Calculations on MgZn2S2Se (P3m1) (under biaxial strain of -1.5% in the (0001) plane) with PET-OMAD-S+D3(BJ) (machine-learned potential) yield an E_strained − E_unstrained of 3.832 meV atom⁻¹ and an average of the two in-plane principal stresses (tension taken as positive) of -2.002 GPa.

Calculations on YBa2Cu3O7 (Pmmm) (under biaxial strain of -4.5% in the (010) plane) with SevenNet-0 (machine-learned potential) yield an E_strained − E_unstrained of 31.32 meV atom⁻¹ and an average of the two in-plane principal stresses (tension taken as positive) of -8.812 GPa.

Calculations on a 2D form of WMoS4 (biaxial in-plane strain ε = +2%) with LDA yield an E_strained − E_unstrained of 11.87 meV atom⁻¹ and a mean normal membrane stress (tension positive) of 3.445 N/m.

Calculations on YScN2 (C2/m) (+0.8% uniaxial strain along [100]) with GGA-PBEsol yield an E_strained − E_unstrained of 0.793 meV atom⁻¹ and a uniaxial stress (+ tensile, − compressive) of 2.639 GPa.

With PET-OMAD-S (machine-learned potential), we obtain for Sn3Ge3N8 (Pm) (under biaxial strain of +1.5% in the (001) plane) an E_strained − E_unstrained of 3.616 meV atom⁻¹ and an average of the two in-plane principal stresses (tension taken as positive) of 2.653 GPa.

Calculations on SnGeSi4 (Imm2) (+1.5% biaxial strain in the (001) plane) with GGA-PBEsol yield an E_strained − E_unstrained of 4.078 meV atom⁻¹ and an average of the two in-plane principal stresses (tension taken as positive) of 1.932 GPa.

Calculations on Zn2GaAl3O8 (Cm) ((001) plane strained biaxially by +1.5%, remaining dimensions unchanged) with MACE-MPA-0+D3(BJ) (machine-learned potential) yield an E_strained − E_unstrained of 5.766 meV atom⁻¹ and an average of the two in-plane principal stresses (tension taken as positive) of 5.838 GPa.

Calculations on InGa6AlN8 (Cm) (+3% uniaxial strain along [100], other dimensions held) with GFN1-xTB (tight binding) yield an E_strained − E_unstrained of 6.512 meV atom⁻¹ and a uniaxial stress (+ tensile, − compressive) of 5.065 GPa.

Calculations on AuTe2I (Pmma) (-1.6% uniaxial strain parallel to [010]) with GGA-PBEsol yield an E_strained − E_unstrained of 1.810 meV atom⁻¹ and a uniaxial stress (+ tensile, − compressive) of -1.253 GPa.

Calculations on AgNi (P4/mmm) (-1.2% uniaxial strain parallel to [001]) with CHGNet 0.3.0 (machine-learned potential) yield an E_strained − E_unstrained of 0.518 meV atom⁻¹ and a uniaxial stress (+ tensile, − compressive) of -0.962 GPa.

Calculations on TiSn3S4Se4 (C2/m) ((010) plane strained biaxially by +3%, remaining dimensions unchanged) with SevenNet-l3i5 (machine-learned potential) yield an E_strained − E_unstrained of 9.466 meV atom⁻¹ and an average of the two in-plane principal stresses (tension taken as positive) of 1.857 GPa.

With vdW-DF, we obtain for HfSnS2Se2 (Pm) (under biaxial strain of +1.6% in the (100) plane) an E_strained − E_unstrained of 3.061 meV atom⁻¹ and an average of the two in-plane principal stresses (tension taken as positive) of 0.891 GPa.